Task: estimate the PBEsol result for migration of the Ca interstitial in zinc-blende GaAs (F-43m) (path: the lowest for long-range travel, charge +2).
Answer: migration energy 1.40 eV